Calculated properties

r2SCAN predicts that gallium niobate in P21/c, No. 14 has a ρ_calc of 6.301 g/cm3, an average nearest-neighbor distance of 1.994 Å, a lattice parameter a of 4.923 Å, a b of 4.948 Å, a c lattice constant of 4.904 Å and a lattice angle β of the conventional cell of 90.49 °.

PBEsol gives MoGeSi in I4mm (-2% biaxial strain in the (001) plane) a lattice parameter a of 3.181 Å, a c lattice constant of 8.090 Å, a ρ_calc of 7.979 g/cm3, an average nearest-neighbor distance of 2.601 Å, a shortest bond length from Si to its first coordination sphere of 2.585 Å and a maximum first-shell Si–neighbour separation r_max of 2.770 Å.

PET-MAD-S 1.6+D3(BJ) (machine-learned potential) predicts that Cd2Hg2SeTe3 in Cm (+2.25% shear strain between [100] and [010]) has an E(ε) − E(0) of 0.535 meV per atom and a shear stress σ_s of 0.230 GPa.

PBEsol gives MnPtAgGa in F-43m, No. 216 a net spin moment of 1.0 Bohr magnetons per atom.